Calculated properties

1. Au (Fm-3m), free-standing 1.04 nm diameter [110] nanowire, 14 atoms per repeat, 300 K, current along the wire: RPBE on rescaled r2SCAN geometries (remark: not checked against measurements) ballistic Landauer conductance 10.9 G₀, Sharvin conductance per unit cross section G_Sh/A 0.971 ×10¹⁵ S/m², bulk-normalized ballistic conductance per area 1.11, conductivity ratio σ/σ_bulk assuming equal, constant relaxation times 1.06
2. amorphous Ga-Zn-O with Ga:Zn = 1:1, O vacancy holding one H (charge 0; as H on metal; the missing O was bonded to 2 Ga and 2 Zn; nearest metals Ga at 1.6 Å, Ga at 1.7 Å, Zn at 2.1 Å, Zn at 2.4 Å and Zn at 2.9 Å): LAK on r2SCAN geometries (remark: not checked against measurements; a learned potential made the glass; this form is never the stable one in HSE06) rms EPR linewidth ΔB_rms (whole pattern, In, Ga and H hyperfine structure) 32.0 mT, RMS field spread σ_B of the whole In, Ga and H EPR hyperfine pattern about its center of gravity (largest single-nucleus contribution excluded) 4.7 mT, PR_spin (fraction of cell, ≈160 atoms) 0.066
3. the reaction HCOOH* → COOH* + H* on Mo(110) precovered with 10.7 O per nm², 1.12 nm² cell: r2SCAN+rVV10//rev-vdW-DF2 (remark: the same calculation in rev-vdW-DF2 missed its lab check on clean surfaces' barriers; the layer has a lower arrangement that the search missed; the barrier may be far too high, as the path may not begin at the reactant's lowest pose; counts from the reactant's rearranged layer; the top may be too high, as its layer is in a higher form than the reactant's) change in apparent activation energy relative to the clean surface, both measured from the gas phase 0.91 eV
4. vanadium on Mo's site in free-standing monolayer MoS2 (2H) under 2% biaxial compression: r2SCAN+rVV10 (remark: such values missed their lab check) (1+/0) level relative to the valence band maximum -0.27 eV, (1+/0) level's depth below the conduction band minimum 2.30 eV, ε(+1/0) − E_vac -6.37 eV, (0/1-) level relative to the valence band maximum 0.55 eV, (0/1-) level's depth below the conduction band minimum 1.47 eV, ε(0/-1) − E_vac -5.55 eV
5. AlN (aluminium nitride), vacancy–hydrogen defect pair (V_N–H_i), charge -1, spin 1/2, about C1 symmetry, nucleus: Al with 3 N at 1.90 to 1.92 Å, with the most spin: r2SCAN on HSE06 geometries aluminum-27 nuclear quadrupole coupling eQV_zz/h -3.13 MHz, local spin population from Voronoi analysis 0.183 electrons
6. bare rutile TiO2(110), ordered monolayer of the thiol C4H10S (R-SH → RS* + H*, R = butyl, H* on a surface anion), molecules packed at 2.61 per nm², 1 to a cell: optB88-vdW on rev-vdW-DF2 geometries (remark: this kind of calculation missed its lab check; sensitive to the slab's thickness; such changes were mostly too negative) change in work function after coating, taken as the vacuum-level step with band bending neglected -0.73 eV
7. single copper adatom on the (0001) surface of cobalt with quarter-monolayer carbon coverage: RPBE (remark: the same calculation in r2SCAN+rVV10 missed its lab check on metal adatoms; the added element's arrangement is assumed) adsorption energy referenced to the isolated gas-phase atom (negative if bound) -2.560 eV
8. near-interfacial V_O in an amorphous HfO2/SiO2 bilayer, both layers amorphous, 2.0 Å into the amorphous HfO2 from interface 1, total charge +2, reaction: H in the O vacancy + H on a nearby anion → the vacancy + H2: r2SCAN + harmonic transition-state theory (remark: one path at one site in one model; may include a change elsewhere in the stack; only H's modes are counted; no tunnelling; not checked against measurements) k_f,H/k_f,D at 125 °C 3.2, k_f,H/k_f,D at 400 °C 2.2
9. Si (elemental silicon), substitutional tin (Sn_Si), electrically neutral: r2SCAN + T-matrix and Boltzmann transport (remark: this method missed its lab check) defect concentration at which κ_latt(300 K) is 10% below its defect-free value 3.3e+18 cm⁻³, defect concentration at which κ_latt(300 K) is 50% below its defect-free value 7.8e+19 cm⁻³
10. Cu (copper) (Fm-3m, no. 225), solute Mn on the (100) surface, surface: vicinal (9 -1 1) (no reconstruction), step-edge direction: [011], terrace width: 11.4 Å, coverage: 1 Mn per 7.6 Å of step, reference: Mn substituted for top-layer Cu at mid-terrace: r2SCAN+rVV10 on rescaled PBEsol geometries (remark: not checked against measurements; a single point with large forces left, so relaxing it would change the energy) substitutional site energy at a step-edge Cu position 0.06 eV, substitutional site energy at a surface-layer Cu position at the step bottom 0.07 eV, energy of the adatom site at the step, with the extra Cu atom at its bulk chemical potential 0.25 eV, site energy as a terrace adatom (extra Cu atom referenced to the bulk) 0.81 eV
11. [Sr(C2H4O7P2)(H2O)5]²⁻ dianion in the aqueous phase, distorted square antiprismatic, singlet, ligand bound by 1 alcohol OH and 2 phosphoryl O, protonated at coordinated alcohol O; ligand, in any protonation state: 1-hydroxyethane-1,1-diphosphonate: ωB97M-V/SMD//B3LYP-D4 with no outer waters lowest Wiberg bond order from Sr to the ligand's phosphoryl O 0.05, highest Wiberg bond order from Sr to the ligand's phosphoryl O 0.07, Wiberg bond order from Sr to the ligand's alcohol OH 0.04, WBI_min(Sr–OH2) 0.04, largest Sr–O(water) Wiberg bond index 0.05
12. Si dangling bond back-bonded to one Ge, one O and one Si near the interface of HfO2/SiO2 on Si0.5Ge0.5(001) pseudomorphically strained to Si, 0.7 Å into the Si0.5Ge0.5 from interface 1, the upper (001) face of Si0.5Ge0.5 against SiO2, total charge 0, reaction: Si• + HF → Si-F + H: r2SCAN meta-GGA (remark: one path at one site in one model; the released atom ends up bonded, not free; not checked against measurements) activation barrier in the forward direction 1.00 eV, backward barrier 1.73 eV, energy of the final state relative to the initial state -0.73 eV